DFT results

compound; symmetry; theory; density-of-states mass of conduction electrons [m0]; NC (300 K) [per cm³]; energy separation to the next conduction band [eV]; hole eff. mass [m0]; mdh* [m0]; NV (300 K) [per cm³]
CaCuSScTe2; Cmcm, orthorhombic; r²SCAN; 0.59; 1.1e+19; 0.33; 0.42; 0.66; 1.3e+19
Tl2BiNpO6; Fm-3m; r²SCAN; 28; 3.8e+21; 0.75; 1.9; 5.2; 3e+20
AcBiO8V2; I-4m2, tetragonal; r²SCAN; 3.4; 1.6e+20; 0.27; 4.0; 6.7; 4.3e+20
CsAgThS3; Cmcm; r2SCAN+rVV10; 1.7; 5.3e+19; 0.00; 1.5; 2.6; 1e+20